Relaxed structures from a DFT study of an Al vacancy near the interface of pseudomorphic Al0.5Ga0.5N on GaN(0001)

They can include metastable forms and reference structures, such as a clean host or a free molecule. Learned potentials proposed many of the starting structures, and made any amorphous part.

A periodic cell (Al39Ga120N160, charge +1), relaxed in r2SCAN:
319
Lattice="12.7344 0 0 0 11.0283 0 0 0 25.6158" pbc="T T T"
N 0.004 1.837 0.728
N 3.185 1.835 0.683
N 6.372 1.837 0.727
N 9.551 1.836 0.681
N 1.593 4.592 0.683
N 4.78 4.594 0.727
N 7.959 4.592 0.681
N 11.146 4.594 0.727
N 0 7.349 0.683
N 6.368 7.349 0.681
N 3.188 7.351 0.729
N 9.555 7.351 0.727
N 1.596 10.108 0.729
N 4.776 10.107 0.683
N 7.963 10.109 0.727
N 11.143 10.107 0.683
Ga 1.6 0.92 1.349
Ga 4.773 0.914 1.336
Ga 7.967 0.921 1.348
Ga 11.14 0.914 1.336
Ga 0.008 3.678 1.348
Ga 3.181 3.671 1.336
Ga 6.375 3.677 1.348
Ga 9.548 3.671 1.335
Ga 1.589 6.428 1.336
Ga 4.784 6.434 1.348
Ga 7.956 6.428 1.335
Ga 11.15 6.434 1.348
Ga 3.192 9.191 1.349
Ga 6.365 9.185 1.335
Ga 9.559 9.191 1.347
Ga 12.732 9.186 1.336
N 1.596 0.919 3.304
N 4.775 0.916 3.297
N 7.962 0.918 3.303
N 11.142 0.917 3.296
N 0.004 3.676 3.304
N 3.184 3.673 3.297
N 6.371 3.675 3.303
N 9.551 3.673 3.295
N 1.592 6.431 3.296
N 4.779 6.432 3.304
N 7.959 6.43 3.295
N 11.146 6.433 3.303
N 0 9.188 3.297
N 3.187 9.19 3.305
N 6.367 9.187 3.296
N 9.554 9.19 3.303
Ga 0.001 1.836 3.931
Ga 3.186 1.837 3.936
Ga 6.367 1.836 3.931
Ga 9.553 1.837 3.935
Ga 1.595 4.594 3.935
Ga 4.776 4.592 3.931
Ga 7.961 4.593 3.933
Ga 11.143 4.593 3.93
Ga 3.184 7.35 3.931
Ga 9.551 7.349 3.93
Ga 0.003 7.351 3.934
Ga 6.37 7.35 3.934
Ga 1.592 10.107 3.932
Ga 4.778 10.108 3.935
Ga 7.959 10.106 3.93
Ga 11.145 10.108 3.935
N 0.002 1.836 5.889
N 3.186 1.837 5.892
N 6.369 1.837 5.889
N 9.553 1.836 5.891
N 1.595 4.594 5.891
N 4.778 4.593 5.889
N 7.962 4.593 5.889
N 11.145 4.593 5.888
N 0.003 7.352 5.89
N 3.186 7.351 5.889
N 6.37 7.351 5.891
N 9.552 7.351 5.888
N 1.594 10.108 5.89
N 4.778 10.108 5.892
N 7.96 10.106 5.888
N 11.145 10.108 5.891
Ga 1.594 0.918 6.527
Ga 4.779 0.918 6.526
Ga 7.961 0.916 6.523
Ga 11.146 0.918 6.525
Ga 0.003 3.674 6.524
Ga 3.187 3.675 6.525
Ga 6.371 3.674 6.525
Ga 9.553 3.675 6.524
Ga 1.595 6.433 6.525
Ga 4.778 6.431 6.523
Ga 7.962 6.43 6.524
Ga 11.146 6.432 6.521
Ga 0.004 9.19 6.525
Ga 3.186 9.189 6.526
Ga 6.371 9.188 6.525
Ga 9.553 9.188 6.524
N 1.593 0.919 8.484
N 4.775 0.918 8.481
N 7.959 0.914 8.478
N 11.145 0.918 8.479
N 0.003 3.674 8.481
N 3.185 3.676 8.48
N 6.37 3.675 8.483
N 9.552 3.675 8.479
N 1.594 6.434 8.48
N 4.775 6.433 8.48
N 7.96 6.43 8.48
N 11.145 6.434 8.476
N 0.001 9.191 8.48
N 3.184 9.19 8.483
N 6.368 9.189 8.481
N 9.55 9.189 8.482
Ga -0.001 1.837 9.121
Ga 3.186 1.839 9.119
Ga 6.368 1.834 9.116
Ga 9.55 1.835 9.112
Ga 1.595 4.596 9.116
Ga 4.776 4.595 9.116
Ga 7.962 4.594 9.12
Ga 11.144 4.596 9.112
Ga 6.369 7.35 9.114
Ga 9.552 7.348 9.114
Ga 0.002 7.353 9.115
Ga 3.183 7.352 9.12
Ga 1.591 10.109 9.12
Ga 4.777 10.109 9.118
Ga 7.958 10.106 9.121
Ga 11.144 10.108 9.116
N 3.187 1.842 11.072
N 6.369 1.832 11.068
N 9.55 1.831 11.059
N 12.73 1.837 11.078
N 1.597 4.598 11.068
N 4.774 4.599 11.07
N 7.967 4.594 11.083
N 11.148 4.599 11.063
N 9.555 7.348 11.066
N 0.007 7.356 11.069
N 3.182 7.353 11.076
N 6.367 7.351 11.064
N 1.59 10.11 11.076
N 4.777 10.111 11.07
N 7.957 10.101 11.079
N 11.145 10.108 11.069
Ga 1.594 0.922 11.708
Ga 4.776 0.919 11.72
Ga 7.961 0.916 11.706
Ga 11.138 0.918 11.718
Ga 0.003 3.679 11.705
Ga 3.186 3.677 11.718
Ga 6.376 3.675 11.719
Ga 9.557 3.672 11.731
Ga 1.593 6.434 11.717
Ga 4.778 6.436 11.709
Ga 7.962 6.427 11.738
Ga 11.149 6.435 11.703
Ga 0 9.191 11.717
Ga 3.185 9.193 11.707
Ga 6.364 9.185 11.721
Ga 9.553 9.185 11.708
N 9.759 3.524 13.612
N 6.185 3.575 13.605
N 7.929 6.672 13.621
N 1.623 0.938 13.659
N 4.722 0.882 13.681
N 7.987 0.927 13.66
N 11.127 0.879 13.681
N 0.061 3.694 13.655
N 3.133 3.661 13.68
N 1.561 6.421 13.682
N 4.796 6.46 13.663
N 11.184 6.457 13.658
N 3.206 9.207 13.659
N 6.316 9.195 13.683
N 9.595 9.229 13.658
N 12.711 9.169 13.682
Ga 0 1.84 14.276
Al 3.181 1.842 14.268
Ga 6.367 1.816 14.289
Al 9.553 1.805 14.278
Al 1.594 4.613 14.276
Ga 4.77 4.62 14.296
Ga 11.15 4.609 14.285
Al 0.006 7.355 14.268
Ga 3.177 7.359 14.282
Al 6.343 7.371 14.28
Ga 9.564 7.354 14.286
Ga 1.592 10.113 14.28
Al 4.758 10.109 14.273
Ga 7.955 10.1 14.276
Al 11.158 10.099 14.275
N 3.146 1.822 16.162
N 6.388 1.841 16.242
N 9.517 1.807 16.169
N 0.028 1.858 16.235
N 1.556 4.582 16.166
N 4.788 4.617 16.245
N 11.181 4.617 16.239
N 6.323 7.341 16.172
N 12.702 7.335 16.163
N 3.209 7.371 16.241
N 9.588 7.378 16.241
N 1.619 10.128 16.238
N 4.734 10.089 16.166
N 7.987 10.124 16.237
N 11.114 10.089 16.166
N 7.922 4.58 16.412
Al 1.593 0.922 16.803
Ga 4.756 0.909 16.811
Al 7.959 0.918 16.806
Ga 11.14 0.911 16.811
Al 0.007 3.679 16.805
Ga 3.165 3.671 16.813
Al 6.338 3.66 16.791
Ga 9.559 3.663 16.78
Ga 1.582 6.432 16.814
Al 4.773 6.439 16.812
Al 11.149 6.439 16.807
Ga 7.95 6.452 16.786
Al 3.182 9.193 16.808
Ga 6.354 9.193 16.811
Al 9.557 9.199 16.805
Ga 12.729 9.185 16.813
N 1.625 0.94 18.697
N 7.992 0.937 18.699
N 0.036 3.696 18.698
N 6.386 3.688 18.706
N 4.806 6.455 18.703
N 11.178 6.455 18.7
N 3.215 9.21 18.701
N 9.586 9.214 18.699
N 4.738 0.899 18.769
N 11.113 0.898 18.768
N 3.147 3.657 18.77
N 9.529 3.653 18.77
N 1.558 6.415 18.771
N 7.927 6.43 18.775
N 6.331 9.177 18.77
N 12.703 9.171 18.77
Ga 0.008 1.842 19.339
Al 3.176 1.835 19.339
Ga 6.371 1.831 19.338
Al 9.548 1.827 19.332
Al 1.585 4.593 19.339
Ga 4.771 4.603 19.339
Al 7.953 4.593 19.303
Ga 11.156 4.601 19.336
Ga 3.186 7.359 19.342
Al 6.356 7.357 19.336
Ga 9.563 7.362 19.338
Al 12.731 7.351 19.34
Ga 1.598 10.115 19.34
Al 4.766 10.107 19.339
Ga 7.966 10.111 19.339
Al 11.14 10.106 19.338
N 3.148 1.817 21.23
N 9.516 1.818 21.226
N 1.556 4.574 21.231
N 7.924 4.574 21.211
N 6.332 7.332 21.229
N 12.7 7.331 21.231
N 4.74 10.088 21.231
N 11.108 10.088 21.23
N 0.032 1.855 21.299
N 6.398 1.855 21.298
N 4.806 4.612 21.3
N 11.174 4.612 21.298
N 3.214 7.37 21.302
N 9.583 7.37 21.299
N 1.623 10.127 21.301
N 7.991 10.127 21.299
Al 1.596 0.92 21.869
Ga 4.765 0.913 21.867
Al 7.964 0.92 21.865
Ga 11.136 0.913 21.866
Al 0.005 3.677 21.868
Ga 3.173 3.669 21.867
Al 6.374 3.679 21.86
Ga 9.54 3.672 21.86
Ga 1.583 6.427 21.869
Al 4.779 6.436 21.867
Ga 7.951 6.425 21.861
Al 11.149 6.436 21.867
Al 3.187 9.192 21.87
Ga 6.359 9.186 21.867
Al 9.556 9.193 21.868
Ga 12.726 9.185 21.868
N 1.629 0.939 23.764
N 4.743 0.898 23.826
N 7.996 0.939 23.761
N 11.109 0.898 23.825
N 0.036 3.696 23.763
N 3.151 3.655 23.826
N 6.406 3.696 23.758
N 9.517 3.655 23.822
N 1.559 6.412 23.828
N 7.926 6.41 23.822
N 4.813 6.452 23.763
N 11.179 6.452 23.762
N 3.22 9.21 23.765
N 6.335 9.169 23.826
N 9.588 9.209 23.763
N 12.701 9.169 23.827
Ga 0.006 1.839 24.391
Al 3.182 1.835 24.399
Ga 6.374 1.84 24.389
Al 9.55 1.836 24.397
Al 1.59 4.592 24.399
Ga 4.783 4.596 24.389
Al 7.958 4.592 24.397
Ga 11.148 4.596 24.389
Al -0.001 7.349 24.399
Al 6.367 7.348 24.397
Ga 3.19 7.354 24.391
Ga 9.556 7.353 24.389
Ga 1.598 10.111 24.392
Al 4.774 10.106 24.399
Ga 7.965 10.11 24.389
Al 11.142 10.106 24.398

A periodic cell (Al39Ga120N160, charge +1), relaxed in r2SCAN:
319
Lattice="12.7344 0 0 0 11.0283 0 0 0 25.6158" pbc="T T T"
N 0.001 1.84 0.727
N 3.183 1.838 0.68
N 6.369 1.84 0.728
N 9.547 1.838 0.682
N 1.591 4.594 0.681
N 4.778 4.597 0.727
N 7.957 4.595 0.683
N 11.143 4.596 0.728
N 3.187 7.353 0.728
N 6.366 7.352 0.682
N 9.552 7.353 0.729
N 12.732 7.351 0.683
N 1.594 10.11 0.729
N 4.774 10.109 0.682
N 7.96 10.112 0.728
N 11.139 10.109 0.683
Ga 4.77 0.916 1.342
Ga 11.136 0.916 1.342
Ga 3.179 3.673 1.342
Ga 9.544 3.673 1.344
Ga 1.586 6.43 1.342
Ga 7.953 6.43 1.344
Ga 6.362 9.187 1.343
Ga 12.728 9.187 1.342
Ga 1.597 0.922 1.352
Ga 7.964 0.922 1.356
Ga 0.005 3.679 1.354
Ga 6.372 3.679 1.356
Ga 4.782 6.436 1.355
Ga 11.147 6.436 1.356
Ga 3.189 9.193 1.354
Ga 9.555 9.193 1.355
N 1.59 0.912 3.306
N 4.771 0.908 3.301
N 7.957 0.91 3.311
N 11.135 0.908 3.301
N 3.179 3.667 3.301
N 6.365 3.668 3.31
N 9.544 3.666 3.303
N 12.731 3.669 3.308
N 1.587 6.424 3.301
N 4.776 6.425 3.31
N 7.953 6.422 3.303
N 11.139 6.425 3.311
N 3.183 9.182 3.309
N 6.363 9.178 3.304
N 9.547 9.18 3.31
N 12.727 9.18 3.301
Ga 3.181 1.829 3.939
Ga 6.362 1.828 3.938
Ga 9.547 1.83 3.944
Ga 12.729 1.828 3.934
Ga 1.589 4.586 3.939
Ga 4.771 4.585 3.94
Ga 7.956 4.586 3.944
Ga 11.136 4.585 3.941
Ga 3.18 7.341 3.938
Ga 6.366 7.341 3.947
Ga 9.544 7.341 3.943
Ga 12.73 7.343 3.941
Ga 1.587 10.099 3.934
Ga 4.774 10.099 3.942
Ga 7.954 10.098 3.942
Ga 11.138 10.099 3.941
N 3.177 1.82 5.897
N 6.36 1.82 5.898
N 9.542 1.822 5.903
N 12.725 1.819 5.893
N 1.585 4.577 5.897
N 4.77 4.578 5.901
N 7.951 4.577 5.903
N 11.131 4.578 5.902
N 3.18 7.332 5.9
N 6.364 7.33 5.909
N 9.538 7.33 5.905
N 12.725 7.333 5.899
N 1.585 10.09 5.894
N 4.772 10.088 5.902
N 7.952 10.088 5.904
N 11.132 10.088 5.901
Ga 1.582 0.9 6.524
Ga 4.769 0.899 6.527
Ga 7.95 0.899 6.531
Ga 11.134 0.899 6.528
Ga 3.177 3.658 6.528
Ga 6.361 3.657 6.533
Ga 9.539 3.659 6.54
Ga 12.724 3.657 6.525
Ga 1.584 6.415 6.527
Ga 4.771 6.413 6.539
Ga 7.952 6.407 6.548
Ga 11.132 6.416 6.536
Ga 3.175 9.171 6.527
Ga 6.362 9.166 6.537
Ga 9.542 9.166 6.539
Ga 12.727 9.172 6.528
N 1.578 0.893 8.484
N 4.765 0.889 8.488
N 7.945 0.89 8.493
N 11.131 0.889 8.485
N 6.356 3.646 8.497
N 3.175 3.652 8.488
N 9.53 3.654 8.503
N 12.72 3.651 8.484
N 1.582 6.41 8.486
N 4.773 6.405 8.509
N 7.949 6.386 8.519
N 11.125 6.413 8.501
N 3.173 9.162 8.488
N 6.361 9.151 8.503
N 9.538 9.151 8.507
N 12.724 9.165 8.487
Ga 3.17 1.81 9.107
Ga 6.352 1.81 9.119
Ga 9.542 1.81 9.117
Ga 12.719 1.812 9.116
Ga 1.578 4.571 9.108
Ga 4.768 4.56 9.127
Ga 11.129 4.57 9.124
Ga 3.173 7.324 9.118
Ga 6.369 7.316 9.144
Ga 9.53 7.313 9.149
Ga 12.724 7.329 9.117
Ga 1.58 10.083 9.115
Ga 4.767 10.077 9.113
Ga 7.949 10.081 9.124
Ga 11.133 10.081 9.119
Ga 7.937 4.548 9.162
N 3.168 1.805 11.063
N 6.341 1.794 11.086
N 9.54 1.803 11.062
N 12.715 1.809 11.077
N 1.578 4.572 11.064
N 4.76 4.554 11.099
N 11.127 4.574 11.072
N 3.178 7.318 11.083
N 6.387 7.299 11.13
N 9.506 7.292 11.142
N 12.725 7.328 11.077
N 1.581 10.077 11.078
N 4.771 10.064 11.073
N 7.947 10.075 11.089
N 11.128 10.071 11.079
N 7.909 4.512 11.159
Ga 1.574 0.891 11.696
Ga 4.746 0.873 11.698
Ga 7.955 0.895 11.691
Ga 11.123 0.889 11.712
Ga 3.151 3.64 11.697
Ga 12.719 3.653 11.701
Ga 1.579 6.404 11.705
Ga 4.767 6.399 11.704
Ga 11.139 6.401 11.711
Ga 3.174 9.159 11.701
Ga 6.362 9.155 11.714
Ga 9.537 9.155 11.711
Ga 12.723 9.162 11.713
Ga 6.309 3.6 11.807
Ga 9.551 3.632 11.765
Ga 7.941 6.32 11.773
N 7.96 0.959 13.649
N 9.693 3.567 13.642
N 1.61 0.912 13.651
N 4.719 0.871 13.663
N 11.11 0.858 13.68
N 3.138 3.63 13.664
N 0.068 3.684 13.653
N 1.567 6.4 13.676
N 4.832 6.392 13.665
N 11.181 6.447 13.671
N 6.342 9.143 13.688
N 3.221 9.176 13.659
N 9.561 9.188 13.674
N 12.703 9.151 13.684
N 7.94 6.283 13.924
Al 3.164 1.815 14.241
Al 9.555 1.844 14.229
Ga 6.317 1.912 14.173
Ga 4.809 4.495 14.195
Ga 11.154 4.573 14.242
Ga 12.723 1.83 14.253
Al 1.602 4.586 14.253
Al 0.017 7.342 14.263
Ga 3.185 7.322 14.27
Al 6.305 7.366 14.319
Ga 9.627 7.368 14.343
Ga 1.592 10.092 14.268
Al 4.77 10.098 14.254
Ga 7.946 10.126 14.275
Al 11.149 10.094 14.258
N 7.773 4.998 14.512
N 7.837 4.891 15.837
N 3.149 1.834 16.138
N 9.515 1.841 16.14
N 4.741 10.122 16.148
N 0.033 1.873 16.222
N 6.406 1.911 16.156
N 1.574 4.594 16.151
N 4.816 4.629 16.17
N 11.193 4.648 16.222
N 12.717 7.347 16.16
N 3.22 7.382 16.226
N 6.311 7.4 16.186
N 1.626 10.137 16.228
N 11.122 10.113 16.157
N 7.99 10.159 16.232
N 9.628 7.436 16.274
Al 6.343 3.699 16.718
Al 1.599 0.932 16.788
Ga 4.765 0.948 16.773
Ga 11.159 0.923 16.797
Al 7.956 0.957 16.768
Ga 9.693 3.626 16.782
Al 0.036 3.692 16.789
Ga 3.182 3.681 16.78
Ga 1.595 6.443 16.805
Al 4.774 6.453 16.791
Al 11.175 6.466 16.82
Ga 7.969 6.61 16.821
Ga 0.004 9.199 16.806
Al 3.191 9.21 16.794
Ga 6.347 9.25 16.818
Al 9.572 9.256 16.817
N 6.441 3.743 18.603
N 4.759 0.933 18.733
N 1.634 0.959 18.681
N 7.992 0.97 18.662
N 0.044 3.717 18.681
N 3.17 3.679 18.738
N 9.514 3.694 18.702
N 7.937 6.449 18.742
N 4.817 6.47 18.678
N 11.19 6.478 18.702
N 3.228 9.232 18.685
N 9.59 9.246 18.701
N 11.114 0.927 18.752
N 1.569 6.434 18.76
N 6.34 9.202 18.764
N 12.708 9.193 18.762
Ga 0.018 1.862 19.332
Al 3.188 1.857 19.32
Ga 6.385 1.878 19.308
Al 9.544 1.852 19.316
Al 1.602 4.612 19.328
Ga 4.798 4.622 19.313
Al 7.963 4.629 19.314
Ga 11.17 4.629 19.333
Al 0.011 7.374 19.341
Ga 3.198 7.378 19.334
Al 6.359 7.378 19.331
Ga 9.577 7.392 19.344
Ga 1.608 10.134 19.334
Al 4.774 10.137 19.33
Ga 7.968 10.147 19.337
Al 11.148 10.133 19.34
N 3.155 1.834 21.21
N 9.518 1.842 21.202
N 1.565 4.589 21.216
N 7.93 4.594 21.198
N 6.338 7.35 21.215
N 12.706 7.348 21.227
N 4.744 10.111 21.217
N 11.113 10.108 21.225
N 0.037 1.872 21.287
N 6.405 1.884 21.266
N 4.821 4.627 21.27
N 11.176 4.627 21.283
N 3.223 7.386 21.289
N 9.586 7.389 21.292
N 1.629 10.143 21.29
N 7.994 10.152 21.29
Al 1.603 0.937 21.864
Ga 4.773 0.935 21.86
Al 7.966 0.945 21.86
Ga 11.137 0.934 21.864
Al 0.012 3.692 21.864
Ga 3.184 3.685 21.86
Al 6.38 3.698 21.861
Ga 9.545 3.688 21.865
Ga 1.591 6.442 21.868
Al 4.787 6.45 21.862
Ga 7.954 6.446 21.866
Al 11.153 6.452 21.868
Al 3.194 9.21 21.866
Ga 6.361 9.205 21.865
Al 9.559 9.214 21.869
Ga 12.732 9.202 21.871
N 1.631 0.95 23.756
N 4.747 0.91 23.815
N 11.109 0.911 23.819
N 7.997 0.953 23.752
N 0.038 3.707 23.756
N 3.155 3.666 23.815
N 6.408 3.708 23.752
N 9.518 3.666 23.817
N 1.562 6.422 23.822
N 7.927 6.421 23.818
N 4.816 6.461 23.753
N 11.181 6.462 23.758
N 3.223 9.22 23.758
N 6.336 9.179 23.819
N 9.588 9.221 23.759
N 12.703 9.18 23.824
Ga 0.008 1.85 24.393
Al 3.185 1.845 24.399
Al 9.549 1.845 24.402
Ga 6.375 1.851 24.395
Al 1.593 4.601 24.401
Ga 4.784 4.606 24.394
Al 7.958 4.602 24.403
Ga 11.151 4.606 24.395
Al 0 7.358 24.403
Ga 3.193 7.363 24.394
Al 6.366 7.358 24.401
Ga 9.558 7.364 24.396
Ga 1.601 10.121 24.395
Al 4.776 10.117 24.4
Ga 7.966 10.123 24.394
Al 11.141 10.117 24.402

A periodic cell (Al39Ga120N160, charge +2, net moment 1 μB), relaxed in r2SCAN:
319
Lattice="12.7344 0 0 0 11.0283 0 0 0 25.6158" pbc="T T T"
N 0.002 1.839 0.73
N 3.183 1.837 0.685
N 6.37 1.839 0.73
N 9.55 1.837 0.685
N 1.591 4.594 0.685
N 4.778 4.596 0.73
N 7.958 4.594 0.685
N 11.145 4.596 0.73
N -0.001 7.351 0.685
N 3.186 7.353 0.73
N 6.367 7.351 0.685
N 9.553 7.353 0.73
N 1.594 10.11 0.73
N 4.775 10.108 0.685
N 7.961 10.11 0.73
N 11.142 10.108 0.685
Ga 1.6 0.922 1.348
Ga 4.773 0.916 1.337
Ga 7.967 0.922 1.349
Ga 11.14 0.916 1.337
Ga 0.008 3.679 1.349
Ga 3.181 3.673 1.337
Ga 6.375 3.679 1.349
Ga 9.548 3.673 1.337
Ga 1.589 6.43 1.336
Ga 4.784 6.436 1.349
Ga 7.956 6.429 1.337
Ga 11.15 6.436 1.349
Ga 3.192 9.193 1.349
Ga 6.364 9.187 1.337
Ga 9.559 9.193 1.348
Ga 12.732 9.187 1.336
N 1.593 0.921 3.303
N 4.773 0.919 3.297
N 7.96 0.921 3.304
N 11.14 0.918 3.296
N 0.001 3.678 3.304
N 3.181 3.676 3.296
N 6.369 3.678 3.305
N 9.548 3.676 3.297
N 1.589 6.433 3.296
N 4.777 6.435 3.304
N 7.956 6.432 3.298
N 11.144 6.435 3.304
N 3.185 9.192 3.303
N 6.364 9.189 3.296
N 9.552 9.191 3.303
N 12.732 9.19 3.296
Ga 3.181 1.839 3.936
Ga 6.363 1.838 3.933
Ga 9.549 1.839 3.937
Ga 12.731 1.838 3.932
Ga 1.59 4.597 3.936
Ga 4.771 4.595 3.933
Ga 7.957 4.596 3.938
Ga 11.139 4.595 3.933
Ga 3.179 7.353 3.932
Ga 6.365 7.354 3.937
Ga 9.547 7.352 3.933
Ga 12.733 7.354 3.935
Ga 1.588 10.11 3.933
Ga 4.773 10.111 3.936
Ga 7.955 10.109 3.931
Ga 11.141 10.11 3.936
N 0.001 1.838 5.887
N 3.184 1.839 5.889
N 6.367 1.839 5.89
N 9.552 1.839 5.891
N 1.593 4.596 5.889
N 4.776 4.595 5.889
N 7.96 4.596 5.893
N 11.143 4.595 5.889
N 0.002 7.354 5.888
N 3.183 7.353 5.887
N 6.368 7.353 5.891
N 9.55 7.353 5.889
N 1.592 10.11 5.888
N 4.775 10.11 5.89
N 7.959 10.109 5.886
N 11.144 10.11 5.889
Ga 1.594 0.919 6.527
Ga 4.776 0.919 6.524
Ga 7.96 0.918 6.522
Ga 11.147 0.919 6.524
Ga 0.003 3.675 6.523
Ga 3.185 3.676 6.524
Ga 6.368 3.676 6.526
Ga 9.554 3.676 6.525
Ga 1.594 6.434 6.525
Ga 4.775 6.434 6.522
Ga 7.961 6.434 6.525
Ga 11.146 6.434 6.521
Ga 0.003 9.191 6.526
Ga 3.184 9.19 6.526
Ga 6.369 9.192 6.524
Ga 9.553 9.192 6.523
N 1.592 0.92 8.482
N 4.773 0.919 8.477
N 7.958 0.916 8.477
N 11.146 0.919 8.476
N 0.002 3.675 8.478
N 3.182 3.676 8.477
N 6.367 3.677 8.487
N 9.551 3.676 8.484
N 1.592 6.434 8.478
N 4.772 6.435 8.476
N 7.959 6.434 8.484
N 11.146 6.435 8.475
N 0.001 9.191 8.478
N 3.182 9.191 8.481
N 6.366 9.194 8.477
N 9.551 9.193 8.478
Ga -0.001 1.838 9.116
Ga 3.183 1.84 9.115
Ga 6.365 1.831 9.108
Ga 9.552 1.832 9.104
Ga 1.592 4.597 9.112
Ga 4.768 4.599 9.108
Ga 7.96 4.597 9.105
Ga 11.148 4.598 9.105
Ga 0.003 7.355 9.113
Ga 3.18 7.354 9.117
Ga 6.361 7.357 9.104
Ga 9.556 7.356 9.106
Ga 1.59 10.11 9.118
Ga 4.773 10.111 9.113
Ga 7.957 10.107 9.116
Ga 11.145 10.11 9.112
N 3.186 1.842 11.07
N 6.367 1.829 11.065
N 9.552 1.83 11.057
N 12.731 1.838 11.074
N 1.595 4.599 11.066
N 4.769 4.6 11.065
N 7.964 4.598 11.091
N 11.148 4.6 11.061
N 0.004 7.355 11.068
N 3.18 7.352 11.075
N 6.361 7.357 11.057
N 9.557 7.354 11.061
N 1.589 10.11 11.074
N 4.774 10.111 11.067
N 7.956 10.105 11.076
N 11.147 10.109 11.066
Ga 1.593 0.921 11.704
Ga 4.771 0.917 11.709
Ga 7.961 0.917 11.699
Ga 11.144 0.914 11.708
Ga 0.005 3.678 11.697
Ga 3.179 3.677 11.709
Ga 6.366 3.676 11.659
Ga 9.558 3.671 11.67
Ga 1.59 6.433 11.712
Ga 4.774 6.437 11.699
Ga 7.959 6.442 11.67
Ga 11.148 6.436 11.695
Ga 0.001 9.19 11.712
Ga 3.182 9.193 11.702
Ga 6.36 9.192 11.708
Ga 9.556 9.193 11.697
N 6.144 3.548 13.578
N 9.79 3.503 13.592
N 7.929 6.728 13.592
N 1.624 0.937 13.657
N 4.729 0.891 13.678
N 7.99 0.928 13.658
N 11.13 0.882 13.677
N 0.048 3.691 13.652
N 3.136 3.659 13.678
N 1.56 6.415 13.68
N 4.796 6.457 13.658
N 11.184 6.456 13.654
N 3.208 9.208 13.656
N 6.32 9.195 13.678
N 9.592 9.226 13.654
N 12.71 9.169 13.679
Ga 0.008 1.837 14.278
Al 3.178 1.84 14.267
Ga 6.367 1.773 14.304
Al 9.562 1.758 14.291
Al 1.591 4.602 14.269
Ga 4.721 4.63 14.305
Ga 11.198 4.626 14.299
Al 0.012 7.358 14.267
Ga 3.167 7.361 14.282
Al 6.301 7.398 14.291
Ga 9.607 7.383 14.299
Ga 1.592 10.113 14.279
Al 4.755 10.111 14.269
Ga 7.958 10.097 14.281
Al 11.162 10.102 14.269
N 3.147 1.82 16.161
N 6.39 1.84 16.244
N 9.516 1.806 16.169
N 0.028 1.856 16.236
N 1.556 4.578 16.161
N 4.79 4.615 16.244
N 11.179 4.616 16.241
N 6.322 7.337 16.169
N 12.7 7.332 16.161
N 3.21 7.368 16.238
N 9.588 7.375 16.241
N 1.619 10.126 16.236
N 4.735 10.087 16.162
N 7.987 10.123 16.237
N 11.112 10.088 16.162
N 7.922 4.574 16.412
Al 1.593 0.919 16.806
Ga 4.75 0.904 16.819
Al 7.96 0.915 16.82
Ga 11.146 0.905 16.818
Al 6.312 3.645 16.819
Ga 9.585 3.645 16.812
Al 0.012 3.675 16.812
Ga 3.158 3.666 16.819
Ga 1.581 6.429 16.816
Al 4.769 6.438 16.821
Al 11.152 6.439 16.819
Ga 7.95 6.478 16.813
Al 3.181 9.191 16.81
Ga 6.352 9.197 16.82
Al 9.559 9.202 16.812
Ga 12.729 9.183 16.815
N 1.625 0.939 18.698
N 7.992 0.936 18.705
N 0.034 3.696 18.7
N 6.391 3.69 18.706
N 4.806 6.454 18.706
N 11.177 6.453 18.704
N 3.216 9.21 18.7
N 9.585 9.211 18.701
N 4.739 0.899 18.771
N 11.111 0.898 18.77
N 3.148 3.657 18.771
N 9.524 3.653 18.772
N 1.558 6.414 18.77
N 7.926 6.422 18.772
N 6.332 9.173 18.771
N 12.702 9.171 18.77
Ga 0.008 1.841 19.345
Al 3.175 1.834 19.344
Al 9.547 1.827 19.345
Al 1.585 4.593 19.345
Al 7.953 4.591 19.333
Ga 11.156 4.601 19.348
Ga 3.185 7.359 19.346
Al 6.355 7.353 19.346
Ga 9.563 7.36 19.348
Al 12.731 7.351 19.345
Ga 1.597 10.114 19.343
Al 4.766 10.105 19.345
Ga 7.966 10.11 19.348
Al 11.139 10.105 19.344
Ga 6.372 1.831 19.35
Ga 4.772 4.603 19.35
N 3.147 1.817 21.233
N 9.515 1.817 21.233
N 1.555 4.574 21.233
N 7.923 4.574 21.225
N 6.331 7.331 21.233
N 12.698 7.331 21.233
N 4.739 10.088 21.234
N 11.106 10.088 21.233
N 0.03 1.856 21.302
N 6.397 1.855 21.304
N 4.805 4.612 21.304
N 11.173 4.612 21.303
N 3.213 7.37 21.304
N 9.581 7.37 21.303
N 1.622 10.127 21.302
N 7.989 10.126 21.304
Al 1.595 0.921 21.872
Ga 4.763 0.913 21.872
Al 7.963 0.92 21.873
Ga 11.134 0.913 21.871
Al 0.004 3.677 21.872
Ga 3.172 3.669 21.872
Al 6.371 3.679 21.87
Ga 9.54 3.671 21.869
Ga 1.582 6.428 21.872
Al 4.778 6.436 21.873
Ga 7.949 6.426 21.869
Al 11.147 6.436 21.872
Al 3.186 9.193 21.872
Ga 6.357 9.185 21.872
Al 9.555 9.193 21.873
Ga 12.725 9.185 21.87
N 1.627 0.94 23.767
N 4.74 0.899 23.83
N 7.994 0.94 23.767
N 11.107 0.899 23.829
N 0.035 3.697 23.767
N 3.149 3.656 23.83
N 6.403 3.697 23.765
N 9.515 3.656 23.828
N 1.557 6.413 23.83
N 7.924 6.412 23.828
N 4.811 6.454 23.767
N 11.177 6.454 23.767
N 3.219 9.211 23.767
N 6.332 9.17 23.83
N 9.586 9.21 23.767
N 12.699 9.17 23.83
Ga 0.004 1.84 24.39
Al 3.18 1.836 24.399
Ga 6.371 1.841 24.39
Al 9.547 1.837 24.399
Al 1.588 4.594 24.399
Ga 4.78 4.597 24.39
Al 7.956 4.593 24.399
Ga 11.146 4.597 24.39
Ga 3.187 7.355 24.39
Al 6.364 7.35 24.399
Ga 9.554 7.354 24.39
Al 12.731 7.351 24.399
Ga 1.596 10.112 24.39
Al 4.772 10.108 24.399
Ga 7.963 10.112 24.391
Al 11.139 10.108 24.399
